DFT-r2SCAN gives tetragonal La$_{2}$Zn$_{7}$Ge (P$\bar{4}$m2, No. 115) a N_5d(E$_{F}$) of La in states/(eV·La atom) of 0.98, a N_4f(E$_{F}$) of La in states/(eV·La atom) of 0.091, a N_3d(E$_{F}$) of Zn in states/(eV·Zn atom) of 0.010, a N_4s(E$_{F}$) of Ge in states/(eV·Ge atom) of 0.024 and a N_4p(E$_{F}$) of Ge in states/(eV·Ge atom) of 0.31.

DFT-r2SCAN predicts that Ba2Pd2Zn (C2/c) has a N_5d(E$_{F}$) of Ba in states/(eV·Ba atom) of 0.78, a N_4d(E$_{F}$) of Pd in states/(eV·Pd atom) of 0.16 and a N_3d(E$_{F}$) of Zn in states/(eV·Zn atom) of 0.007.